Simulation summary

We ran r2SCAN+rVV10 on the band of the torsion of OH bonded to Hf (one mode per cell) at the reacting site after the step O-Hf(OMe)3* + H2O → O-Hf(OH)(OMe)2* + MeOH (earlier: Hf(OMe)4 monomer binds at O-H and loses OMe as MeOH) on (101) surface of α-cristobalite SiO2 with 4.9 Q³ silanols/nm² (1.6 nm² supercell) (remark: such values missed their lab check in r2SCAN+rVV10; the product may have lower forms; less sure, as it couples to atoms that were held) and found that its harm. freq. is 457 1/cm and its harmonic wavenumber after deuteration (H → D) is 350 1/cm.